Ti7MnGe4 (space group C2/m), +0.8% biaxial strain in the (001) plane by GGA-PBEsol → atomic volume 15.3 Å³ per atom
cadmium tin oxide (CdSnO3) (space group No. 11), -2.25% axial strain in the [010] direction by r2SCAN-L → strain energy 4.350 meV atom⁻¹, uniaxial stress (+ tensile, − compressive) -3.981 GPa